{"compound": "Li2CoSnS4", "space_group": "Pc", "method": "r2SCAN and PBEsol+U", "remark": "signs depend on the cell's orientation", "piezoelectric coefficient d31 [pC/N]": 1.0, "piezoelectric coefficient d32 [pC/N]": -1.1, "piezoelectric coefficient d33 [pC/N]": 0.0, "piezoelectric coefficient d35 [pC/N]": 4.5}
{"compound": "MgCdS2", "space_group": "Pna21", "method": "DFT-r2SCAN", "remark": "signs depend on the cell's orientation", "piezoelectric coefficient d15 [pC/N]": -12.1, "piezoelectric coefficient d24 [pC/N]": -11.9, "piezoelectric coefficient d31 [pC/N]": -5.1, "piezoelectric coefficient d32 [pC/N]": -4.9, "piezoelectric coefficient d33 [pC/N]": 10.0}
{"compound": "DyAgSe2", "space_group": "P212121, #19", "method": "DFT-r2SCAN", "remark": "signs depend on the cell's orientation", "piezoelectric coefficient d14 [pC/N]": 1.8, "piezoelectric coefficient d25 [pC/N]": -1.3, "piezoelectric coefficient d36 [pC/N]": -4.9}
{"compound": "BaCoRhO6", "space_group": "P1, #1", "method": "r2SCAN+U and HSE06", "remark": "signs depend on the cell's orientation", "piezoelectric coefficient d21 [pC/N]": 0.4, "piezoelectric coefficient d22 [pC/N]": -0.7, "piezoelectric coefficient d23 [pC/N]": 0.0, "piezoelectric coefficient d24 [pC/N]": 0.0, "piezoelectric coefficient d25 [pC/N]": 5.3, "piezoelectric coefficient d26 [pC/N]": 0.6}
{"compound": "Ag2CuTaTe4", "space_group": "P-42m, #111", "method": "r2SCAN+rVV10 and r2SCAN", "remark": "signs depend on the cell's orientation", "piezoelectric coefficient d14 [pC/N]": 6.7, "piezoelectric coefficient d36 [pC/N]": 11.3}
{"compound": "Fe5Si3O12", "space_group": "Cc, #9", "method": "r2SCAN+U and HSE06", "remark": "signs depend on the cell's orientation", "piezoelectric coefficient d11 [pC/N]": 1.4, "piezoelectric coefficient d12 [pC/N]": -0.2, "piezoelectric coefficient d13 [pC/N]": -0.3, "piezoelectric coefficient d15 [pC/N]": 0.5, "piezoelectric coefficient d24 [pC/N]": -0.3, "piezoelectric coefficient d26 [pC/N]": 1.0}
{"compound": "NbO(PO4)", "space_group": "Pna21, #33", "method": "DFT-r2SCAN", "remark": "signs depend on the cell's orientation", "piezoelectric coefficient d15 [pC/N]": 0.0, "piezoelectric coefficient d24 [pC/N]": -0.6, "piezoelectric coefficient d31 [pC/N]": 0.8, "piezoelectric coefficient d32 [pC/N]": 3.4, "piezoelectric coefficient d33 [pC/N]": -1.7}
{"compound": "BaGaSb", "space_group": "P3m1, #156", "method": "r2SCAN+rVV10 and r2SCAN", "remark": "signs depend on the cell's orientation", "piezoelectric coefficient d15 [pC/N]": 4.1, "piezoelectric coefficient d22 [pC/N]": -14.7, "piezoelectric coefficient d31 [pC/N]": -5.8, "piezoelectric coefficient d33 [pC/N]": 3.1}
{"compound": "Zr7O11N2", "space_group": "P1", "method": "DFT-r2SCAN", "remark": "signs depend on the cell's orientation", "piezoelectric coefficient d31 [pC/N]": -3.0, "piezoelectric coefficient d32 [pC/N]": 2.0, "piezoelectric coefficient d33 [pC/N]": 4.4, "piezoelectric coefficient d34 [pC/N]": -2.4, "piezoelectric coefficient d35 [pC/N]": -14.4, "piezoelectric coefficient d36 [pC/N]": 0.2}
{"compound": "CaFe2Ti2(PO4)6", "space_group": "R3, #146", "method": "r2SCAN+U and HSE06", "remark": "signs depend on the cell's orientation", "piezoelectric coefficient d11 [pC/N]": 0.1, "piezoelectric coefficient d14 [pC/N]": -8.0, "piezoelectric coefficient d15 [pC/N]": 2.7, "piezoelectric coefficient d22 [pC/N]": -1.6, "piezoelectric coefficient d31 [pC/N]": -2.2, "piezoelectric coefficient d33 [pC/N]": 1.1}
{"compound": "Na4Ga3Ge3O12I sodalite", "method": "DFT-r2SCAN", "remark": "signs depend on the cell's orientation", "piezoelectric coefficient d14 [pC/N]": 8.9}
{"compound": "Li6PS5I", "space_group": "Cc", "method": "DFT-r2SCAN", "remark": "signs depend on the cell's orientation", "piezoelectric coefficient d31 [pC/N]": 2.1, "piezoelectric coefficient d32 [pC/N]": 5.5, "piezoelectric coefficient d33 [pC/N]": -8.3, "piezoelectric coefficient d35 [pC/N]": -5.5}